{"formula": "a-In–Ga–Zn–O with cation ratio In:Ga:Zn = 3:1:2", "case": "O atom (neighbours Ga at 1.95 Å (which has 5 O), In at 2.05 Å (5 O), In at 2.15 Å (6 O), In at 2.35 Å (4 O); 2.9 Å from the defect) at an O vacancy (charge 0; the missing O was bonded to 3 In and 1 Zn; nearest metals Zn at 1.6 Å, In at 1.9 Å, In at 2.5 Å, In at 2.9 Å and In at 3.1 Å)", "xc": "LAK on r²SCAN geometries", "remark": "such values missed their lab check; a learned potential made the glass; it may ionize in a larger cell", "C_Q(¹⁷O) [MHz]": 2.15, "quadrupolar asymmetry": 0.71}
{"formula": "a-In–Ga–Zn–O with cation ratio In:Ga:Zn = 5:1:3", "case": "O atom (bonded to 3 In; 3.02 Å from the defect) at an O vacancy (charge +2; the missing O was bonded to 2 In and 2 Zn; nearest metals Zn at 2.3 Å, In at 2.6 Å, Zn at 2.8 Å, In at 2.8 Å and Ga at 3.1 Å)", "xc": "r²SCAN", "remark": "not checked against measurements; a learned potential made the glass; includes a lasting rearrangement of the glass; without the cell's charged background, about 0.2 eV higher per unit of positive charge; with the core hole its sign may differ", "initial-state O 1s core-level binding energy shift relative to the O average in the defect-free film [eV]": -0.01, "initial-state ΔBE(O 1s) vs. the same atom without the defect [eV]": 0.41}
{"formula": "diamond (C)", "case": "W_i center, neutral defects at 1e20 cm⁻³", "xc": "PBEsol (partly with r²SCAN force constants) + T-matrix and Boltzmann transport", "remark": "the same calculation in r2SCAN missed its lab check; from a small supercell, whose images affect the defect strongly", "κ_L (300 K, boundary MFP 20 nm) [W/(m·K)]": 58.0, "κ_L (300 K, boundary MFP 100 nm) [W/(m·K)]": 139, "κ_L (300 K, boundary MFP 1000 nm) [W/(m·K)]": 228}
{"formula": "neutral Na atom interacting with a neutral Ti atom in vacuum", "case": "lowest state found, impact parameter b = 0, vs. E_cm", "xc": "scalar-relativistic r²SCAN", "remark": "not checked against measurements", "internuclear separation at closest approach for E = 1000 eV [Å]": 0.4103, "internuclear separation at closest approach for E = 3000 eV [Å]": 0.254}